Calculated properties

Within PW91, hcp Re (remark: doubtful) is found to have a mean Fermi velocity of 5.015 10⁵ m/s.